Computed values

We ran PET-OMAD-S (machine-learned potential) on Mg5Ca3C16 (#69) and found that its E_form is 0.36 eV per atom.
When the Sr6SeTe5(010) surface (#12) (slab thickness = 13.9 Å) is calculated with DFT-HSE06, the nearest-neighbor distance averaged over all atoms is 3.213 angstrom, the film thickness (nucleus to nucleus) is 11.87 angstrom and the minimum distance between any two atoms is 3.054 angstrom.
When Sb_Ge in CdAg2GeTe4 (#121) (sublattice concentration 1/4) is calculated with DFT-PBEsol, the computed energy gap between occupied and unoccupied states is 0.000 eV.
When Vac_K^0 in Cu4Y4K2Se9 (#12) (38 atoms per supercell) is calculated with SG4, the computed largest energy gap near the Fermi level is 0.794 eV and the computed energy gap between occupied and unoccupied states is 0.000 eV.
We ran PBEsol+DMFT on Cr3MoFe16Rh4 (P-43m) and found that its highest long-lived on-site d-electron moment in the paramagnetic (PM) phase is 3.694 μB and its largest unscreened (instantaneous) d-shell local moment is 3.925 μB.
When the Sn2TaTi3(10-10) surface (#164) (slab thickness = 16.1 Å) is calculated with DFT-HSE06 (remark: doubtful: it includes the strain energy of another functional's geometry), the surface formation energy is 1.84 J/m².
We ran DFT-r2SCAN on Cr_Mn in MnVZr2Ge2 (#115) (sublattice concentration 1/4) (remark: doubtful) and found that its substitution energy is 0.26 eV.
When Vac_Hf^0 in Ga3Ta2Hf3 (#162) (48 atoms per supercell) is calculated with DFT (LDA), the density of states within about 0.4 eV of the Fermi energy is 0.678 states/eV per atom.
When Co_Ni in NiRu2 (#63) (sublattice concentration 1/12) is calculated with SG4, the density of states within about 0.4 eV of the Fermi energy is 1.097 states/eV per atom.
We ran MACE-MPA-0 (machine-learned potential) on Sn3Ga2Y4Ge (#8) and found that its compression modulus is 63 GPa.
We ran PBEsol+DMFT on Al substituting for Co in L10 CoPt (P4/mmm) (1 in 16) and found that its highest long-lived on-site d-electron moment in the paramagnetic (PM) phase is 1.538 μB and its largest unscreened (instantaneous) d-shell local moment is 1.877 μB.
When Sb_P (site 2 of 3) in Ni3RuY2P4 (#115) (sublattice concentration 1/16) is calculated with PET-OMAD-S (machine-learned potential), the substitution energy is 2.17 eV.
We ran MACE-MPA-0 (machine-learned potential) on ScPt3Ga3 (R-3) and found that its compression modulus is 123 GPa.
When Sn3Pb5SeTe7 (#160) is calculated with DFT-r2SCAN, the E_form is -0.43 eV per atom.
We ran PET-OMat-S (machine-learned potential) on La2Fe2P2N (C2/m) (remark: without LO-TO splitting) and found that its maximum zone-center phonon frequency (no LO-TO splitting) is 690 cm-1.
When CV2 (#164) is calculated with DFT-r2SCAN, the density of states within about 0.4 eV of the Fermi energy is 0.531 states/eV per atom.
We ran DFT-PBEsol on Mo_Nb (site 1 of 5) in PtVNb14 (#123) (sublattice concentration 1/28) and found that its density of states within about 0.4 eV of the Fermi energy is 1.030 states/eV per atom.
When the CuAg4La5(101) surface (#123) (slab thickness = 7.2 Å) is calculated with vdW-DF-cx, the work function φ is 2.41 eV.
When the In2AgCa3(110) surface (#123) (slab thickness = 13.1 Å) is calculated with rev-vdW-DF2 (remark: doubtful), the density of states within about 0.2 eV of the Fermi energy is 0.585 states/eV per atom.
When the (11-20) surface of HfZrCSb (P-3m1) (8.5 Å film) is calculated with BEEF-vdW, the density of states within about 0.2 eV of the Fermi energy is 0.439 states/eV per atom.
We ran r2SCAN+SOC on SnLiSr (#187) and found that its density of states within about 0.4 eV of the Fermi energy is 0.259 states/eV per atom.
We ran DFT-PBEsol on the ordered Rb0.5Li0.5Cl(100) surface (#129) (slab thickness = 7.1 Å) and found that its computed E_g^dir is 4.791 eV.
We ran DFT-r2SCAN on Lu_Ta in wolframite-type TaScO4 (25% Lu doping) and found that its cell parameter a is 4.812 angstrom, its lattice constant b is 5.769 angstrom, its lattice parameter c is 5.218 angstrom, its average distance from the dopant site to its 6 nearest neighbors is 2.175 angstrom and its ΔV_atom/V_atom is 3.679 %.
When Ir_i^0 in Ir3La7 (#186) (Ir-rich environment, 40 atoms per supercell) is calculated with PET-OMAD-S (machine-learned potential), the E_form is -0.49 eV.
When the HgCd4SeTe4(100) surface (#44) (slab thickness = 4.5 Å) is calculated with HSEsol, the valence band maximum below the vacuum level is 5.92 eV.
When the MgBa2B2S6(100) surface (#12) (slab thickness = 14.9 Å) is calculated with DFT-HSE06, the nearest-neighbor distance averaged over all atoms is 2.131 angstrom, the film thickness (nucleus to nucleus) is 14.82 angstrom and the minimum distance between any two atoms is 1.768 angstrom.
When Si_P (site 1 of 4) in Al6InP7 (#119) (sublattice concentration 1/14) is calculated with DFT-HSE06, the computed largest energy gap near the Fermi level is 1.576 eV and the computed energy gap between occupied and unoccupied states is 0.000 eV.
We ran HSEsol on Sc4P3Se (#221) and found that its density of states within about 0.4 eV of the Fermi energy is 0.172 states/eV per atom, its Voigt–Reuss–Hill shear modulus is 75.53 GPa, its polycrystalline Young's modulus (Hill) is 183.9 GPa, its C11 is 247.6 GPa, its C12 is 38.95 GPa and its C44 is 60.71 GPa.
We ran DFT-HSE06 on Pd_Pt (next to 8 Pt and 4 Y) in Pt6MnY (#123) (sublattice concentration 1/24) and found that its density of states within about 0.4 eV of the Fermi energy is 0.486 states/eV per atom, its spin polarisation near the Fermi level is -3.36 %, its net magnetic moment of the simulation cell (spin only) is 23.52 μB and its largest atomic spin magnetic moment is 4.398 μB.
When Sr2Sb (I4/mmm) is calculated with DFT-PBEsol, the computed energy gap between occupied and unoccupied states is 0.000 eV.
We ran DFT (LDA) on SnCu2Au2 (#107) and found that its density of states within about 0.4 eV of the Fermi energy is 0.295 states/eV per atom.
When Ba4Au3 (P-1) is calculated with DFT-HSE06 (remark: doubtful: it includes the strain energy of another functional's geometry), the E_form is -0.59 eV per atom.